Calculated properties

With DFT-PBEsol, we obtain for HfZrN2O in I4mm a bulk modulus of 161 GPa.

With LAK, we obtain for Ga$_{3}$AlSbAs$_{3}$ in Pm (remark: doubtful: it includes the strain energy of another functional's geometry) an energy of mixing from Ga3AlAs4 and Ga3AlSb4 in the Pm structure of 22.60 meV/atom.

With rev-vdW-DF2+U, we obtain for NdOs2Al2B in P4/mmm a theoretical band gap of 0.0 eV.

With DFT-HSE06, we obtain for Nb$_{2}$Os in P$\bar{3}$m1 (remark: without LO-TO splitting) a highest zone-center phonon of 260 cm-1.

With PET-MAD-S 1.6 (machine-learned potential), we obtain for In$_{3}$Ga$_{2}$AsP$_{4}$ in Imm2 a shear modulus (Hill average) of 36.78 GPa, a Young's modulus (Hill average) of 93.42 GPa, a Poisson's ratio (Hill average) of 0.270, a Vickers hardness (empirical estimate) of 5.553 GPa, a longitudinal speed of sound in a polycrystal of 4.963 km/s and a transverse speed of sound in a polycrystal of 2.785 km/s.

Calculations on Li$_{2}$MgZnBi$_{2}$ in P$\bar{4}$m2 with BLYP yield a shear modulus (Hill average) of 17.94 GPa, a Young's modulus (Hill average) of 44.08 GPa, an elastic constant C11 of 52.66 GPa, an elastic constant C12 of 13.12 GPa, an elastic constant C13 of 16.17 GPa and an elastic constant C33 of 47.44 GPa.

Calculations on Be$_{2}$MgHgSe$_{4}$ in I$\bar{4}$ with PET-OMat-S (machine-learned potential) yield a formation energy of -0.7 eV/atom.

With PET-OMat-S (machine-learned potential), we obtain for KNaLiAs in R3m (remark: without LO-TO splitting) a highest zone-center phonon of 305 cm-1.

Calculations on Ga$_{3}$PAs$_{2}$ in Cmc2$_{1}$ (lattice parameters set to Al$_{3}$PAs$_{2}$ values) with DFT-HSE06 yield a theoretical band gap of 1.7 eV.

With DFT-HSE06, we obtain for AgCuCdSiSe$_{4}$ in I$\bar{4}$ a theoretical band gap of 1.4 eV.

Calculations on Nb$_{3}$VC$_{2}$Si$_{2}$ in Pm with LDA (VWN) yield a theoretical band gap of 0.0 eV.

Calculations on Ti4Pt4Ge3Si in Pmm2 with LC-ωPBE yield a theoretical smallest direct gap of 5.868 eV.

With vdW-DF-cx, we obtain for NaLiSe in P4/nmm a theoretical smallest direct gap of 2.486 eV.

Calculations on NiSn in P6$_{3}$/mmc (lattice parameters set to PtSn values) with DFT-HSE06 yield a density of states within about 0.2 eV of the Fermi level of 0.435 states/eV per atom, a spin polarisation near the Fermi level of -3.91 % and a largest spin moment on one atom of 0.193 μB.

With DFT-HSE06, we obtain for KCdYF$_{6}$ in P312 a volume of 19 Å³/atom.

With mBEEF, we obtain for AgReO4 in I-4 an electron effective mass of 2.04 m_e.

Calculations on theta-MnN in I4/mmm (+2.4% biaxial strain in the (001) plane, other dimensions held) with DFT-r2SCAN yield a mean distance to the nearest neighbour of 2.072 Å, a shortest distance from Mn to its first shell of neighbours of 2.072 Å and a longest distance from Mn to its first shell of neighbours of 2.155 Å.

Calculations on YRhTe in F-43m (-1.6% biaxial strain in the (111) plane) with DFT-PBEsol yield an energy relative to the unstrained cell of 6.871 meV/atom and a mean in-plane stress, positive in tension of -3.091 GPa.

Calculations on Zn2NiCu in P4/mmm with DFT-HSE06 yield a density of states within about 0.2 eV of the Fermi level of 0.293 states/eV per atom and a mean Fermi velocity of 8.062 10⁵ m/s.

With rVV10, we obtain for H$_{2}$As$_{2}$ZrO$_{6}$ in P$\bar{3}$ an electron effective mass of 0.62 m_e.

Calculations on V$_{2}$CPb in P6$_{3}$/mmc with PET-OMat-S (machine-learned potential) (remark: without LO-TO splitting) yield a highest zone-center phonon of 640 cm-1.

Calculations on Te$_{2}$As$_{2}$Se in R$\bar{3}$m with HSE06+D3 yield a volume of 26 Å³/atom.

Calculations on TiMoSi in P$\bar{6}$2m with DFT-r2SCAN yield a formation energy of -0.6 eV/atom.

Calculations on ordered PbGe$_{0.25}$Sn$_{0.75}$ in P2 with DFT (LDA) yield a volume of 35 Å³/atom.